Simulation summary

Crystal	Space group	Case	Functional	Remark	Result
the reaction Hf(CH3)2Cp2* + H* → Hf(CH3)Cp2* + CH4* on Si-terminated HfSi(210) (axes b < c < a)	-	-	rev-vdW-DF2	this method puts whole depositions too far uphill	ΔE of reaction with adsorbates at infinite separation -0.89 eV
heavily doped Ge (Fd-3m) with Cd substituting for 0.781% of the host atoms (3.4×10²⁰ cm⁻³)	-	periodically doped with neutral impurities, r2SCAN cell parameters from before doping, excluding SOC, CB edge read at the L point	TASK on r2SCAN geometries	not checked against measurements	EF depth below EV (undoped host in the RBA, same hole density p) 0.361 eV; electronic density of states at EF from the undoped band structure, held rigid with the same number of valence band holes 3.1e+21 per eV per cm³
dissociation of adsorbed W(CH₃)₆ into W(CH₂)(CH₃)₅* and H* on Si-terminated WSi₂(112) (tetragonal phase) bearing 3.2 N(CH₃)₂ per nm²	-	slab area 1.24 × 10⁻¹⁴ cm² per cell	RPBE//rev-vdW-DF2	the reactant is unbound in this method, so this means little	intrinsic activation energy of the surface step, from the adsorbed reactant 1.54 eV
Mo₃Si	No. 223	V_Mo migration, host-atom diffusion	PBEsol on r2SCAN geometries	not checked against measurements; an upper bound; activation energies built on it missed their lab check	activation energy for migration in three dimensions 3.20 eV
single Cr adatom on clean MgO(100)	-	-	transition-state theory on rev-vdW-DF2 with r2SCAN+rVV10's prefactor	the same calculation in r2SCAN+rVV10 missed its lab check on barriers	rate constant k_hop(25 °C) per path, easiest direction 5.3e+08 s⁻¹; rate constant k_hop(100 °C) per path, easiest direction 2.6e+09 s⁻¹; rate constant k_hop(250 °C) per path, easiest direction 1.6e+10 s⁻¹; rate constant k_hop(400 °C) per path, easiest direction 4.3e+10 s⁻¹
decomposition of CH₂CHCH₂* to CH₂CCH₂* + H* over silicon-terminated NiSi₂(111) with preadsorbed nickel (15.6 atoms/nm²)	-	slab area 1.15 × 10⁻¹⁴ cm² per cell	RPBE//rev-vdW-DF2	-	intrinsic activation energy of the surface step, from the adsorbed reactant 1.26 eV; Ea of the reverse step, with the products adsorbed apart as the reference 0.26 eV; coverage-induced shift of the transition-state energy from its clean-surface value, both relative to the gas phase 0.13 eV
diffusion of the pair of substitutional Mg and a vacancy on Al sites along the Σ5 (310)[001] symmetric tilt grain boundary in θ-CuAl2	-	-	GGA-PBEsol	not checked against measurements	migration barrier along [001] 1.35 eV; migration barrier along [13̄0] 2.06 eV; excess migration barrier over bulk for the easiest direction 0.37 eV; migration barrier in the easiest direction minus the bulk's, plus the segregation energy -0.39 eV
the reaction Mo((CH3)3CN)2(N(CH3)2)2* → Mo((CH3)3CN)2(CH3NCH2)(N(CH3)2)* + H* on Mo(110) precovered with 14.3 Si per nm²	-	1.75 nm² cell	optB88-vdW//rev-vdW-DF2	the same calculation in rev-vdW-DF2 missed its lab check on clean surfaces' barriers	energy of the activated complex relative to the reactant in the gas phase -0.37 eV
Mo interstitial in a-Y₂O₃	-	total charge +2, EF halfway between the band edges, sample mean over cells with the metal at each cell's lowest-energy site	HSE06 on r2SCAN geometries	not checked against measurements; a learned potential made the glass; an electronic state is unsure; the glass settled further in some cells	solution energy relative to an isolated Mo atom -4.25 eV
Ni₂Si	No. 62	structure type Co₂Si, b < a < c, shear plane (010), shear direction [001], all other σij = 0	r²SCAN	-	small-strain shear modulus 66 GPa
4H-SiC	No. 186	complex formed by carbon-site phosphorus and carbon-site boron (P_C–B_C), 4H polytype, charge +1, spin 1/2, on the quasi-cubic site of C and the quasi-cubic site of C, about C1 symmetry, nucleus: Si with 4 C at 1.88 to 1.90 Å, 4.76 Å from the atom with the most spin	r2SCAN on HSE06 geometries	-	spin density integrated over the atom's Voronoi cell 0.013 electrons
NbSi₂	No. 180	tin interstitial migration	r²SCAN	-	q_Bader(Sn) at the transition state -0.27 e; m_Sn at the TS 0 μ_B; V_rel (saddle point) 29.5 Å3; minimum Sn-Si distance at the transition state 2.45 Å; minimum Sn-Nb distance at the transition state 2.62 Å
short-circuited TiN(111)/Al₀.₆₇Sc₀.₃₃N(0001)/TiN(111) capacitor with a wurtzite film and Ti-terminated electrodes	-	8 cation monolayers, minority cation in zigzag chains, rock-salt TiN adapted to the film's in-plane lattice, sharp single-domain model, top contact with its interfacial metal plane replaced by Pt, polarization pointing from the bottom interface toward the top	LDA on r2SCAN+rVV10 geometries	the same calculation in HSE06 missed its lab check; the electrode is strained by up to 5.6%; an electrode reconstructed	n-type SBH (polarization away from the interface) 0.48 eV; electron barrier Φe at the interface with positive bound polarization charge 1.94 eV; Φp (P pointing away from the interface) 2.36 eV; Φp (P pointing toward the interface) 0.90 eV
a parallel bilayer of MoSi2N4 in AbBcBbA BcCaCcB stacking	-	under a vertical pressure of 8 GPa, sites lettered from the bottom, anions in capitals	rev-vdW-DF2	not checked against measurements	valence band maximum with respect to the top-surface vacuum level -5.011 eV; E_CBM − E_vac (top side) -3.759 eV
alpha-As₂Se₃	-	arsenic-site vanadium, 4e site, 3-fold Se coordination, ⟨d⟩ = 2.42 Å	DD-RSH-CAM	this method missed its lab check on levels	luminescence band width at 300 K for capture of an electron by the defect with charge 0 0.34 eV
Ir(hfac)(CO)2 adsorbed on Ir(211) precovered with 5.5 H per nm²	-	1.82 nm² cell, hfac: hexafluoroacetylacetonate	rev-vdW-DF2	-	d(Ir–O) in the adsorbate 2.26 Å; r_max(C–F), adsorbate-internal bonds 1.36 Å